Simulation summary

Within r2SCAN, the In-Ni complex formed by replacing two Ag atoms with one In and one Ni in cubic Ag (Fm-3m, no. 225) (108-site cell, d_pair = 5.03 Å, site-to-site distance 5.03 Å, 2 host neighbors in common) is found to have a magnetic moment of In of 0.00 μB and a magnetic moment of Ni of 0.00 μB.